- (Al_Hf, V_O) defect pair at the 180° domain wall parallel to (100) in the polar orthorhombic Pca2₁ phase of Hf$_{0.5}$Zr$_{0.5}$O$_{2}$, with the tetragonal pattern reversed and the polar layers in register, cations ordered in planes that alternate along c, charge +1, defect at (0, 0, 0) and (-0.25, -0.25, 0.25) of the non-polar parent's cell, 3-fold O site, one defect per 51 Å² of wall, wall moving with oxygen crossing the cation plane: HSE06 on r2SCAN+rVV10 geometries (remark: not checked against measurements) barrier for the same area of wall without the defect 0.106 eV
- substitutional N_O at the 180° domain boundary on (100) in tetragonal PbTiO$_{3}$, epitaxially strained to SrTiO$_{3}$ (a and b fixed), charge state q = -1, defect at fractional coordinates (0, 0.5, 0.5) of the non-polar parent cell, one defect per 65 Å² of wall, planar wall motion: HSE06 on r2SCAN+rVV10 geometries (remark: not checked against measurements; may not be converged with the cell's length) barrier for the same area of wall without the defect 0.402 eV